Computed values

[r²SCAN] AgCu2In3 (P21/c): V/N = 18.8 Å^3/atom
[r²SCAN] BaIr2Si2 (I4/mmm), no spin: formation energy from the elements = -0.63 eV/atom
[r²SCAN] Fe6Mn2Ta (R-3): net magnetization = 2.33 Bohr magnetons per atom
[r²SCAN] AlMg3N4Sc (C2/c): mass density = 3.18 g/cm³, cohesion energy = 4.89 eV/atom
[r2SCAN+U] Cu3SnO5 (P212121): net magnetization = 0.00 Bohr magnetons per atom
[r2SCAN+U] CaY2NiO5 (Pnma): mass density = 4.95 g/cm³
[GGA-PBEsol] FeBe3H4 (P-43m), (321) surface, no spin (remark: perhaps lowered by a distortion): surface energy per unit area = 0.90 J m⁻²
[r²SCAN] CuGaMn2(211) surface (Fm-3m): surface energy per unit area = 1.44 J m⁻²
[r2SCAN+rVV10] GaSbSi2 (Cc): mass density = 4.29 g/cm³, energy above the convex hull of competing phases = 104 meV atom⁻¹, cohesion energy = 3.86 eV/atom
[r2SCAN+U linear response] α-Fe2O3 (R-3c), transition: Néel: T_N^MFA (linear response) = 1022 K, Weiss constant θ from linear-response J_ij = -911 K, width of the magnon spectrum calculated by linear response = 115 meV, spin-wave speed c from linear-response exchange parameters = 34.9 km s⁻¹; vs experimental value: Curie-Weiss temperature -2000 K (hematite)
[r²SCAN] vanadium(II) phosphate (V3(PO4)2) (C2/m): V/N = 10.1 Å^3/atom
[r2SCAN+U] FeScRuO5 (P2/m): net magnetization = 0.00 Bohr magnetons per atom
[r²SCAN] Cu2ZnRuO4 (C2/c) (remark: the magnetic order is undecided): maximum local moment m_max = 1.14 μB, μ_0M = 0.00 T, magnitude of the spin polarisation of the Fermi-level density of states = 0.00 %, energy of the lowest non-ferromagnetic order relative to the ferromagnetic state = -2.9 meV per magnetic atom
[r2SCAN+rVV10] MgSc2Te4 (R-3m): formation energy from the elements = -1.27 eV/atom
[r2SCAN+rVV10] lead titanate (PbTiO3) (R-3): bulk modulus K = 22 GPa; vs experimental value: PbTiO3 (tetragonal perovskite, P4mm): bulk modulus 85.7 GPa (X-ray diffraction)
[r2SCAN+rVV10] As3S6Sc (P3): net magnetization = 0.00 Bohr magnetons per atom